Simulation summary

formula; space group; functional; result
Bi1 N1 Sr4 Te1; I4mm; r2SCAN+rVV10; "elastic constant (C11) 82.8 GPa; elastic constant (C12) 14.4 GPa; elastic constant (C13) 28.1 GPa; elastic constant (C33) 69.5 GPa; elastic constant (C44) 20.3 GPa; elastic constant (C66) 31.5 GPa"
Ir2 Sc1 Sn2; Pmmn; DFT-r2SCAN; "elastic constant (C11) 237 GPa; elastic constant (C12) 109 GPa; elastic constant (C13) 129 GPa; elastic constant (C22) 238 GPa; elastic constant (C23) 95.1 GPa; elastic constant (C33) 231 GPa"
lead metavanadate; Pnma; DFT-r2SCAN; "elastic constant (C44) 46.3 GPa; elastic constant (C55) 25.6 GPa; elastic constant (C66) 49.0 GPa"
Co1 O14 S2 Te2 Y2; P-1; r2SCAN+U; "elastic constant (C44) 21.5 GPa; elastic constant (C55) 30.7 GPa; elastic constant (C66) 26.2 GPa; elastic constant (C14) -5.7 GPa; elastic constant (C15) 1.7 GPa; elastic constant (C16) -13.3 GPa"